Simulation summary

At the HSE06 on r²SCAN geometries level, an O atom (of a hydroxyl; neighbours Ga at 1.94 Å (which has 4 O), Zn at 2.00 Å (4 O), In at 2.34 Å (5 O); H at 1.005 Å; 1.0 Å from the defect) at an O vacancy holding two H (charge +2; as one H on metal and a hydroxyl; the missing O was bonded to 2 In and 1 Zn; nearest metals In at 2.1 Å, In at 2.1 Å, Zn at 2.6 Å, Zn at 3.6 Å and Zn at 3.6 Å) in a-InGaZnO4 at a low density of 5.53 g/cm³ (remark: such values missed their lab check; a learned potential made the glass) shows a nuclear quadrupole coupling constant C_Q of ¹⁷O of -4.03 MHz and a quadrupole asymmetry parameter η of 0.26.